formula	symmetry	functional	remark	CaSi$_{2}$–CaGe$_{2}$ mixing energy (R-3m endmembers as reference) [meV/atom]
CaSiGe	R3m, No. 160	AM05	doubtful: it includes the strain energy of another functional's geometry	15.87